gas-phase dissociative ionization e⁻ + WO2(NMe2)2 → WO(NMe2)2⁺ + O + 2 e⁻
functional: PBE0-D3(BJ)//ωB97X-D3(BJ)
remark: not checked against measurements
reaction threshold energy from thermochemistry at 0 K: 13.35 eV

dissociative attachment process e + FeCl(CO)2 → Cl⁻ + Fe(CO)2 in the gas phase
functional: CCSD(T)//ωB97X-D3(BJ)
remark: not checked against measurements; a ground state's spin is unsure; spin-contaminated
reaction threshold energy from thermochemistry at 0 K: 0.47 eV

gas-phase dissociative ionization e⁻ + Rh(allyl)3 → Rh(allyl)2 + allyl⁺ + 2 e⁻
functional: r2SCAN-D4//ωB97X-D3(BJ)
remark: not checked against measurements
reaction threshold energy from thermochemistry at 0 K: 10.21 eV

gas-phase dissociative electron attachment e⁻ + SiEt(NMe2) → SiEt + NMe2⁻
functional: CCSD(T)//ωB97X-D3(BJ)
remark: not checked against measurements
reaction threshold energy from thermochemistry at 0 K: 3.55 eV

gas-phase dissociative ionization e⁻ + TaF5(NHMe2) → TaF5 + HNMe2⁺ + 2 e⁻
functional: r2SCAN-D4//ωB97X-D3(BJ)
remark: not checked against measurements
reaction threshold energy from thermochemistry at 0 K: 9.41 eV

gas-phase dissociative electron attachment e⁻ + Cu(NHMe) → Cu⁻ + NHMe
functional: ωB97M-V//ωB97X-D3(BJ)
remark: not checked against measurements
reaction threshold energy from thermochemistry at 0 K: 1.06 eV

TeBr2 + O⁺ + 2e⁻ channel in the electron ionization of gas-phase TeOBr2
functional: PBE0-D3(BJ)//ωB97X-D3(BJ)
remark: not checked against measurements
reaction threshold energy from thermochemistry at 0 K: 17.32 eV

the gas-phase ion-pair formation e⁻ + SbH2Cl → SbH2⁺ + Cl⁻ + e⁻
functional: B2GP-PLYP-D3(BJ)//ωB97X-D3(BJ)
remark: not checked against measurements
reaction threshold energy from thermochemistry at 0 K: 8.27 eV

gas-phase dissociative ionization e⁻ + Ta(NEt)F3 → TaF3 + NEt⁺ (rearranged) + 2 e⁻
functional: r2SCAN-D4//ωB97X-D3(BJ)
remark: not checked against measurements
reaction threshold energy from thermochemistry at 0 K: 12.71 eV

dissociative electron ionisation of isolated ZnH(CF3) (products: ZnH, CF3⁺, 2 e⁻)
functional: r2SCAN-D4//ωB97X-D3(BJ)
remark: not checked against measurements
reaction threshold energy from thermochemistry at 0 K: 12.03 eV

dissociative attachment process e + HfHF2 → F⁻ + HfHF in the gas phase
functional: PBE0-D3(BJ)//ωB97X-D3(BJ)
remark: not checked against measurements
reaction threshold energy from thermochemistry at 0 K: 3.75 eV

gas-phase dissociative electron attachment e⁻ + MeNH2 → NHMe⁻ + H, parent molecule: methylamine
functional: PBE0-D3(BJ)//ωB97X-D3(BJ)
remark: not checked against measurements
reaction threshold energy from thermochemistry at 0 K: 3.78 eV